rhombohedral ScGaP₂ (scandium gallium phosphide) in R-3m, No. 166; PET-MAD-S 1.6 (machine-learned potential); volume per atom 18.0 Å^3/atom
trigonal ordered Mg₀.₅Zn₀.₅O in P3m1, No. 156; r2SCAN; volume per atom 11.8 Å^3/atom